Simulation summary

Q: What does HISS give for an O vacancy with 2 of its neighboring O swapped for 2 N, near the a-HfO₂/a-In₂O₃ interface (in the amorphous In₂O₃, 1.3 Å away from interface 1) (remark: one site in one model; the glass itself may hold the carrier; the same calculation in HSE06 missed its lab check)?
A: The trap energy E_T − E_V for the +2/0 transition, with respect to the a-In₂O₃ valence band is 2.74 eV.